DFT results

According to r²SCAN+rVV10, a free-standing (110) slab of monoclinic (P21/c) HfO2 with 8 cation layers (-3% equibiaxial strain, adsorbate-free) (remark: not checked against measurements) has an effective coordination number in cation layer 1 (counted from the surface, mean of both faces) of 5.4, an effective coordination number in cation layer 2 (counted from the surface, mean of both faces) of 6.6, an effective coordination number in cation layer 3 (counted from the surface, mean of both faces) of 6.8 and an effective coordination number in cation layer 4 (counted from the surface, mean of both faces) of 6.8. According to r²SCAN+rVV10, a Pca2_1 ZrO2 (001) slab in vacuum (2 cation layers) (polar c axis, bare surfaces, positive and negative faces defined by the polarization before relaxation) (remark: not checked against measurements; the film left that phase as it relaxed, and what it became depends on the search) has an effective coordination number in cation layer 1 (counted from the polarization's positive face) of 4.7 and an effective coordination number in cation layer 2 (counted from the polarization's positive face) of 4.7. According to r²SCAN+rVV10, a free-standing (-111) film of 2 cation layers cut from monoclinic (P21/c) Hf0.5Zr0.5O2 (Hf and Zr in alternate planes, bare) (remark: not checked against measurements) has an effective coordination number in cation layer 1 (counted from the face with the higher vacuum level) of 5.8 and an effective coordination number in cation layer 2 (counted from the face with the higher vacuum level) of 5.8.